Calculated properties

Crystal & Space group & Case & Theory & Result & measured \\
\hline
Sc6N5 & C2/m, no. 12 & - & DFT (r2SCAN) & lattice parameter along the a axis 5.536 Å; unit-cell parameter b 9.571 Å; lattice parameter c 5.533 Å; crystal density 4.086 g/cc; avg. NN distance rNN 2.182 Å; β angle of the conventional unit cell 109.6 degrees & - \\
PdV5 & C2/m, no. 12 & - & DFT (r2SCAN) & lattice parameter along the a axis 4.376 Å; unit-cell parameter b 12.27 Å; lattice parameter c 3.002 Å & - \\
PdPtHf4 & P4/mmm, no. 123 & point defect Ti_Hf (next to 9 Hf, 1 Pd and 4 Pt), 6.25% Ti substitution & DFT (r2SCAN) & lattice parameter along the a axis 3.276 Å; lattice parameter c 10.66 Å; average distance from the dopant site to its 14 nearest neighbors 3.089 Å; ΔV_atom/V_atom -1.081 % & - \\
PbAgSeF & P4/nmm, no. 129 & - & hybrid DFT (HSE06) & lattice parameter along the a axis 4.148 Å; lattice parameter c 9.507 Å; crystal density 8.385 g/cc; avg. NN distance rNN 2.668 Å; minimum atomic pair distance r_min 2.557 Å & - \\
CuNiCoTi & Pmmm, no. 47 & point defect Au_Cu, sublattice concentration 1/8 & DFT (r2SCAN) & lattice parameter along the a axis 3.366 Å; unit-cell parameter b 3.652 Å; lattice parameter c 3.829 Å; average distance from the dopant site to its 12 nearest neighbors 2.614 Å; ΔV_atom/V_atom 1.657 % & - \\
VNb2C2 & C2/m, no. 12 & - & DFT (r2SCAN) & lattice parameter along the a axis 9.780 Å; unit-cell parameter b 4.513 Å; lattice parameter c 6.031 Å; crystal density 7.091 g/cc; avg. NN distance rNN 2.048 Å; β angle of the conventional unit cell 113.4 degrees & - \\
CdSiPAs & Cc, no. 9 & - & hybrid DFT (HSE06) & lattice parameter along the a axis 8.212 Å; unit-cell parameter b 8.211 Å; lattice parameter c 6.695 Å; crystal density 4.538 g/cc; avg. NN distance rNN 2.359 Å; average nearest-neighbor distance around Si (CN = 4) 2.307 Å & - \\
MgHfN2 & R-3m & P substituting for N, 1 in 14 & DFT (r2SCAN) & lattice parameter along the a axis 3.221 Å; lattice parameter c 15.56 Å; average distance from the dopant site to its 6 nearest neighbors 2.443 Å; ΔV_atom/V_atom 4.764 % & - \\
1T-NbSe2 & - & point defect Ni_Nb, 25% Ni substitution & r2SCAN+rVV10 & lattice parameter along the a axis 3.521 Å; lattice parameter c 6.140 Å; average distance from the dopant site to its 6 nearest neighbors 2.491 Å; ΔV_atom/V_atom -0.678 % & - \\
Ca4Ni & R-3m & - & DFT (r2SCAN) & lattice parameter along the a axis 7.885 Å; lattice parameter c 9.661 Å & - \\
HfBe2 & P6/mmm, no. 191 & - & DFT (r2SCAN) & lattice parameter along the a axis 3.775 Å; lattice parameter c 3.169 Å & a = 3.787, c = 3.159 Å (AlB2 type) \\
GaNi4Ta & C2/m, no. 12 & - & DFT (r2SCAN) & lattice parameter along the a axis 4.371 Å; unit-cell parameter b 7.817 Å; lattice parameter c 4.371 Å; crystal density 11.12 g/cc; avg. NN distance rNN 2.538 Å; β angle of the conventional unit cell 103.8 degrees & - \\